FrCs4HBr4 (I4/m), +3% uniaxial strain along [100] / PET-MAD-S 1.6 (machine-learned potential) / mean atomic volume 47.6 Å³/atom
intermetallic TiIr2Cu (P4/mmm) / r2SCAN+SOC / density of states within about 0.2 eV of the Fermi energy 0.834 states/eV per atom / average vF 2.766 10⁵ m/s
intermetallic TiNbWAl (Cmm2) / HSE06 / density of states within about 0.4 eV of the Fermi energy 0.390 states/eV per atom
ruthenium palladium silicide RuPdSi2 (Fm-3m) / PBEsol+SOC / density of states within about 0.2 eV of the Fermi energy 0.909 states/eV per atom / average vF 3.782 10⁵ m/s
manganese cadmium silicide Mn2CdSi (P4/mmm) / PET-OMat-S (machine-learned potential) / formation energy per atom -0.03 eV atom⁻¹
ordered Al0.5Ga0.5 (P-6m2), on the lattice of MgGa / r2SCAN / density of states within about 0.2 eV of the Fermi energy 0.414 states/eV per atom / average vF 15.27 10⁵ m/s
chromium zirconium arsenide CrZrAs2 (P-3m1) / r2SCAN / mean atomic volume 18.8 Å³/atom
cobalt distannide (I4/mcm) / BEEF-vdW / density of states within about 0.4 eV of the Fermi energy 0.636 states/eV per atom